DFT results

InGa7Sb8 (Pmm2), neutral In-on-Ga antisite (site 3 of 5), 32-atom cell, from the pure elements / DFT (PBEsol) / E_f 0.17 eV
HgZn₃S₄ (Pmn2₁), Bi at the S position (site 2 of 3), 1 in 16 / r2SCAN meta-GGA / total magnetization of the cell 1 Bohr magnetons / maximum local spin moment 0.234 Bohr magnetons
Mo₁₂SnPb₃ (Fm3̄) / PET-OMat-S (machine-learned potential) / bulk modulus B 193 GPa
CaTiF₆ (C2/m) / SevenNet-l3i5 (machine-learned potential) / heat of formation -3.70 eV/atom
MgZn₃S₂Se₂ (P3m1), As at the S position (site 2 of 4), 1 in 12 / r2SCAN meta-GGA / substitutional energy 2.52 eV
AgCu₂(112̄0) slab (P3̄m1), 5.4 Å film / DFT (PBEsol) / work function Φ 4.41 eV
Cu₄Sn₃Pb₅ (P4̄3m) / r2SCAN meta-GGA / bulk modulus B 60 GPa
ZrPd₂O₆ (P3̄1m), Ir at the Pd position, 1 in 6 / HSE06 hybrid DFT / calculated E_gap (HOMO-LUMO) 1.121 eV / total magnetization of the cell 1 Bohr magnetons / maximum local spin moment 0.706 Bohr magnetons
Mg₃YZn₃ (P6₃/m), neutral Mg-on-Y antisite defect, 28-atom cell, from the pure elements / DFT (PBEsol) / E_f 0.96 eV
Cs₂TlMnCl₆, film with its surfaces parallel to the (110) planes, about 8 Å thick (on the ordered crystal's own axes), with F for the outermost Cl / r2SCAN meta-GGA / ionization potential 5.91 eV
Rb₂SbF₅(001) slab (Cmcm), 10.2 Å film / DFT (PBEsol) / ionization potential 6.04 eV
Ni₇Zn (Fm3̄m), Pt at the Ni position (next to 12 Ni), 1 in 28 / BEEF-vdW (remark: doubtful) / total magnetization of the cell 13.26 Bohr magnetons
Zr2AlSi2 (Immm), (100) surface, 5.8 Å film / HSE06 hybrid DFT / calculated bandgap energy 0.00 eV
CsKIn₂F₆ (R3) / SevenNet-l3i5 (machine-learned potential) / GH 10.06 GPa / polycrystalline Young's modulus (Hill) 27.03 GPa / Γ-point frequency of the computational cell's topmost phonon branch 421.7 cm⁻¹ / enthalpy of mixing ΔH_mix from the R3̄ end members KInF₃ and CsInF₃ 6.446 meV/atom / isotropic Poisson ratio (VRH) 0.343 / longitudinal sound speed in the polycrystalline material 3.194 km/s
Mg₃PdZn(001) slab (C2/m), 11.3 Å film / r2SCAN+SOC (remark: doubtful: it includes the strain energy of another functional's geometry) / specific surface energy 1.13 J m-2
Mg₄HfAg₅(101) slab (P4/mmm), 12.5 Å film / HSE06 hybrid DFT (remark: doubtful: it includes the strain energy of another functional's geometry) / specific surface energy 1.18 J m-2
Pd₂MnTe₄ (I4₁/amd) / PBEsol+DMFT / largest persistent d-electron local moment in the paramagnet 3.277 Bohr magnetons / largest instantaneous d-electron local moment 3.507 Bohr magnetons
La5Ge2Sb (Fmmm), Pb substituting for Ge (site 2 of 2), 1 in 8 / r2SCAN meta-GGA / lattice parameter along the a axis 11.89 Å / b lattice parameter 11.91 Å / c lattice constant 14.09 Å / ⟨d⟩ from the doped site to its 9 NNs 3.327 Å / atomic volume change ΔΩ/Ω0 0.887 %
Sr₄Li₄CuAg₃O₈ (Pm) / HSE06 hybrid DFT / calculated density 4.909 g/cc / nearest-neighbor distance averaged over all atoms 2.016 Å / lattice parameter along the a axis 5.382 Å / b lattice parameter 5.511 Å / c lattice constant 10.19 Å / conventional unit cell angle β 90.24 degrees
RbCuTe₃ (C2/c) / OFR2 / electronic DOS in a window of about ±0.4 eV centered on the Fermi energy 0.379 states/eV per atom
Ti₃Nb₃Pt₂ (R32) / DFT-LDA / electronic DOS in a window of about ±0.4 eV centered on the Fermi energy 0.797 states/eV per atom
double perovskite MgLa₂PtO₆(010) slab, 11.3 Å film / DFT (PBEsol) / ionization potential 5.15 eV
ScPS₄, neutral S vacancy (site 4 of 4) in a sheet, 36-atom cell / DFT-LDA / calculated widest band gap in the vicinity of the Fermi level 1.475 eV / calculated E_gap (HOMO-LUMO) 1.475 eV
ZrO₂ (Pbcn) / HISS / elastic-constant Debye temperature TD 536.0 K